DFT results

melt-quenched amorphous InGaZnO$_{4}$ (quench rate 3 K/ps), O vacancy (charge +1; the missing O was bonded to 3 Ga; nearest metals Ga at 1.9 Å, Ga at 1.9 Å, Ga at 2.2 Å, Ga at 2.9 Å and Zn at 3.4 Å) by HSE06 on r2SCAN geometries (remark: not checked against measurements; a learned potential made the glass; this form is never the stable one in HSE06) => standard deviation of the whole ESR pattern from In, Ga and H hyperfine splittings 58.2 mT, standard deviation of the whole ESR pattern from In, Ga and H hyperfine splittings (without the nucleus that adds most) 12.0 mT, participation ratio of the spin (as a share of a cell of about 170 atoms) 0.042